Simulation summary

Ga7P2AsSb4 (space group R3m), neutral P interstitial, 42-atom cell, from the pure elements
functional: BEEF-vdW
remark: doubtful: it includes the strain energy of another functional's geometry
defect formation energy: 2.2 eV

tetragonal Zr₄GaSb (space group P4/mcc, tetragonal), neutral Sb vacancy (VSb), 24-site supercell, all Δμ = 0 relative to the elemental phases
functional: HSE06
remark: doubtful: it includes the strain energy of another functional's geometry
defect formation energy: 2.6 eV

trigonal Zr₂Sn₃S₁₀ (space group P-3m1, trigonal), neutral Sn vacancy (VSn) (site 2 of 2), 45-site supercell, all Δμ = 0 relative to the elemental phases
functional: rVV10
defect formation energy: 2.9 eV

monoclinic Au₄Ag₇Sb (space group C2/m, monoclinic), neutral native Ag interstitial (Agᵢ), 36-site supercell, all Δμ = 0 relative to the elemental phases
functional: HSE06
remark: doubtful: it includes the strain energy of another functional's geometry
defect formation energy: 2.4 eV

rhombohedral HgRhF₆ (space group R-3, rhombohedral), neutral native Rh interstitial (Rhᵢ), 32-site supercell, all Δμ = 0 relative to the elemental phases
functional: r2SCAN+rVV10
defect formation energy: -1.2 eV

tetragonal Au₅Ag (space group P4/mmm, tetragonal), neutral Au vacancy (VAu) (site 2 of 3), Ag-rich environment, 24 atoms per supercell
functional: HSE06
remark: doubtful: it includes the strain energy of another functional's geometry
defect formation energy: 0.5 eV

monoclinic Fe₁₀GaAl₅ (space group C2, monoclinic), neutral Fe on the Al site (FeAl) (next to 10 Fe), 32-site supercell, all Δμ = 0 relative to the elemental phases
functional: SevenNet-l3i5 (machine-learned potential)
defect formation energy: 0.8 eV

monoclinic CuSeO₄ (space group C2/c, monoclinic), neutral Cu vacancy (VCu), 36-site supercell, all Δμ = 0 relative to the elemental phases
functional: PET-OMat-S (machine-learned potential)
defect formation energy: 2.9 eV

Ba5Ca (space group P4/mmm), neutral Ba vacancy (next to 8 Ba), 24-atom cell, Ca-rich
functional: HSE06
remark: doubtful: it includes the strain energy of another functional's geometry
defect formation energy: 1.1 eV

rhombohedral Sr₃Gd₄O₉ (space group R3, rhombohedral), neutral O vacancy (VO) (site 1 of 3), 32-site supercell, all Δμ = 0 relative to the elemental phases
functional: r²SCAN
remark: doubtful: it includes the strain energy of another functional's geometry
defect formation energy: 6.5 eV

tetragonal YCoGe (space group P4/nmm, tetragonal), neutral Co on the Y site (CoY), 24-site supercell, all Δμ = 0 relative to the elemental phases
functional: r²SCAN
defect formation energy: 2.5 eV

La2ScRh4P3 (space group P-4m2), neutral Sc-on-Rh antisite (site 1 of 3), 30-atom cell, from the pure elements
functional: r2SCAN+D3(BJ)
defect formation energy: 0.0 eV

rhombohedral PbBi₂Po₄ (space group R-3m, rhombohedral), neutral native Bi interstitial (Biᵢ), 28-site supercell, all Δμ = 0 relative to the elemental phases
functional: r2SCAN+SOC
remark: doubtful: it includes the strain energy of another functional's geometry
defect formation energy: 1.1 eV

monoclinic GaAlNAs (space group Cm, monoclinic), neutral Al on the As site (AlAs) (next to 1 Al and 3 Ga), 36-site supercell, all Δμ = 0 relative to the elemental phases
functional: MACE-MPA-0 (machine-learned potential)
remark: doubtful: it relaxed to a cell whose proportions differ from the given one's by over 8%
defect formation energy: 0.8 eV

orthorhombic W₄MoSi₁₀ (space group Immm, orthorhombic), neutral Mo on the W site (MoW) (site 1 of 2), 30-site supercell, all Δμ = 0 relative to the elemental phases
functional: MACE-MPA-0 (machine-learned potential)
defect formation energy: -0.4 eV

tetragonal BaNi₂Ga₂ (space group I4/mmm, tetragonal), neutral B interstitial defect (Bᵢ), 25-site supercell, all Δμ = 0 relative to the elemental phases
functional: r²SCAN
defect formation energy: -0.2 eV

orthorhombic Ni₄AlGe (space group Pmc2₁, orthorhombic), neutral Al on the Ge site (AlGe), 24-site supercell, all Δμ = 0 relative to the elemental phases
functional: SevenNet-0 (machine-learned potential)
defect formation energy: -0.6 eV

orthorhombic Ti₂WMoS₈ (space group Pmm2, orthorhombic), neutral Mo on the Ti site (MoTi) (site 1 of 2), 24-site supercell, all Δμ = 0 relative to the elemental phases
functional: r2SCAN+D3(BJ)
defect formation energy: 0.8 eV

orthorhombic BaMo₂F₈ (space group Immm, orthorhombic), neutral Cu interstitial defect (Cuᵢ), 33-site supercell, all Δμ = 0 relative to the elemental phases
functional: PBEsol
remark: not the ground state
defect formation energy: 3.5 eV

monoclinic Fe₃Pt₄PdNi₄ (space group Pm, monoclinic), neutral Ni vacancy (VNi) (next to 4 Fe, 4 Ni, 2 Pd and 2 Pt), 24-site supercell, all Δμ = 0 relative to the elemental phases
functional: MS1
remark: doubtful: it includes the strain energy of another functional's geometry
defect formation energy: 1.6 eV

Ca2Cu3ZnGe4 (space group P-4m2), neutral Ge-on-Cu antisite (5-fold site), 30-atom cell, from the pure elements
functional: HSE06
remark: doubtful: it includes the strain energy of another functional's geometry
defect formation energy: 0.5 eV

tetragonal Ba₂InO₃Br (space group P4/nmm, tetragonal), neutral O vacancy (VO) (next to 1 In), 28-site supercell, all Δμ = 0 relative to the elemental phases
functional: r2SCAN+D3(BJ)-ATM
defect formation energy: 4.7 eV

rhombohedral GaAlAsSb (space group R3m, rhombohedral), neutral As on the Sb site (AsSb) (next to 1 Al and 3 Ga), 32-site supercell, all Δμ = 0 relative to the elemental phases
functional: HSE06
remark: doubtful: it includes the strain energy of another functional's geometry
defect formation energy: -0.5 eV

monoclinic ZrNbTi₆Si₈ (space group P2/m, monoclinic), neutral Ti vacancy (VTi) (site 4 of 4), 32-site supercell, all Δμ = 0 relative to the elemental phases
functional: LDA
remark: doubtful: it includes the strain energy of another functional's geometry
defect formation energy: 2.2 eV